First-principles data

crystal  case  functional  d(In–H) for the bond formed by the reaction [Å]  Mayer bond order of the In–H bond formed in the reaction
SiHI2CH3···InH(CH3)2 product complex formed by gas-phase ligand exchange between SiH2I2 and In(CH3)3  spin singlet  ωB97X-D3(BJ)  1.75  0.88